Computed values

crystal, symmetry, system, functional, remark, result
MnTiSc2Si2, "P-4m2, tetragonal", "(001) slab, 7.0 Å film", MS0, doubtful: it includes the strain energy of another functional's geometry, surface energy 1.13 J m-2
Ni2YbSi2, "I4/mmm, tetragonal", "substitutional platinum on the nickel site, 1 in 10", r²SCAN+SOC, -, average DOS within approximately ±0.4 eV of the Fermi level 2.259 states/eV per atom
fluorite-type In2Pt, -, "substitutional lead on the platinum site, 1 in 8", PBEsol, -, average DOS within approximately ±0.4 eV of the Fermi level 0.373 states/eV per atom
Pt2IrMo3, "P2/m, monoclinic", "(100) slab, 14.6 Å film", LDA, doubtful: it includes the strain energy of another functional's geometry, surface energy 3.01 J m-2
ZnNaCsS2, -, "thin (001)-oriented layer, about 8 Å thick (on the ordered crystal's own axes), with Te for the outermost S", PBEsol, -, IP 4.79 eV
InAuPd4, "C2/m, monoclinic", "(100) slab, 16.8 Å film", PET-MAD-S 1.6 (machine-learned potential), -, surface energy 1.60 J m-2
CdSrCs2As2, "P-4m2, tetragonal", -, PBEsol, -, volume 34.5 Å³ per atom
Cd2GeAs4, "Pnma, orthorhombic", "substitutional molybdenum on the cadmium site, 1 in 8", rVV10, "doubtful: the moment doesn't fit the electron count, so bands are partly filled on this k-mesh", net μ_spin per cell 1.71 μB; highest spin moment of any atom 1.210 μB
Mn6Ge2P, "P-62m, hexagonal", "(10-10) slab, 21.9 Å film", r²SCAN+rVV10, -, net magnetic moment μ 2.06 μ_B/atom
W3VN4, "Pmm2, orthorhombic", "substitutional bismuth on the tungsten site (site 1 of 3), 1 in 12", HSE06, -, average DOS within approximately ±0.4 eV of the Fermi level 0.379 states/eV per atom
manganese fluorotitanate (MnTiF6), "Fm-3m, cubic", -, PBEsol+DMFT, -, computed band gap E_g 4.80 eV
SnPt5Sb, "P4/mmm, tetragonal", -, BEEF-vdW, -, average DOS within approximately ±0.4 eV of the Fermi level 0.382 states/eV per atom
Cd2Cu2Ba2S5, "C2/m, monoclinic", "(100) slab, 13.2 Å film", r²SCAN, -, IP 3.72 eV
AgYSSe, "R-3m, rhombohedral", "(0001) slab, 10.9 Å film", PBEsol, -, surface energy 0.35 J m-2
B4N3P, "Amm2, orthorhombic", "substitutional carbon on the phosphorus site, 1 in 8", LDA, doubtful: it includes the strain energy of another functional's geometry, substitution energy E_sub -2.79 eV
SnInAu2Ba, "P4/nmm, tetragonal", "(110) slab, 7.3 Å film", r²SCAN, -, surface energy 0.67 J m-2